First-principles data

ωB97M-V//ωB97X-D3(BJ) gives gaseous Co(NH2)(iPr-amd) (name: amido(N,N'-diisopropylacetamidinato)cobalt) an energy of the optimised anion relative to the vertically formed anion of -0.24 eV.